First-principles data

We ran r2SCAN+U on Mg<sub>8</sub>Mo<sub>16</sub>O<sub>31</sub>N (space group Cm, #8) and found that its calculated band gap is 2.03 eV.
We ran r2SCAN+rVV10 on VSb<sub>2</sub>I<sub>2</sub> (space group R-3m, #166) and found that its shear modulus is 13 GPa and its Young's modulus is 32 GPa.
We ran r2SCAN+rVV10, against HSE06's band edges on the point defect H<sub>i</sub> in silver bismuth tetraiodide (AgBiI<sub>4</sub>) (space group P4<sub>1</sub>22, #91) and found that its defect's donor level, below the conduction-band bottom is 1.39 eV, its defect's acceptor level, above the valence-band top is 1.51 eV and its defect's deepest level, from the nearer band edge is 1.39 eV.
We ran RPBE on Cu<sub>3</sub>GeS<sub>4</sub> (space group I-42m, #121) (slab: large) (remark: −0.03 eV and −0.61 eV on other faces) and found that its adsorption energy of HCOO by RPBE is -0.52 eV.
We ran HSE06 on scandium aluminate (ScAlO<sub>3</sub>) (space group P6<sub>3</sub>cm, #185) and found that its calculated band gap is 6.36 eV.
We ran PET-MAD, on structures that it relaxed and DFT didn't on the (001) surface of MgNiPt4Zn4 (space group P-1) (remark: on the PtZn side of (001), with the saddle 0.08 eV below the gas) and found that its barrier to splitting gaseous H2 by a learned potential, which relaxed the structures is 0.00 eV.
When D019 Mn<sub>3</sub>Ga (space group P6<sub>3</sub>/mmc, #194) is calculated with r2SCAN, the formation energy is -0.15 eV/atom.
We ran r2SCAN on Ag<sub>3</sub>Bi<sub>4</sub>O<sub>12</sub> (space group R-3, #148) and found that its volume is 14.3 Å³/atom.